DFT results

B3LYP-D4/C-PCM with no outer waters run on aqueous [ZrCl4(H2O)2], octahedral, singlet finished: shortest bond length from Zr to Cl = 2.406 Å, longest bond length from Zr to Cl = 2.452 Å, shortest bond length from Zr to water = 2.252 Å, longest bond length from Zr to water = 2.278 Å